Simulation summary

Formula & Symmetry & Functional & D(E) averaged from about 0.2 eV below to about 0.2 eV above EF [states/eV per atom] \\
\hline
GeTe3 & #11 & rev-vdW-DF2 & 0.574 \\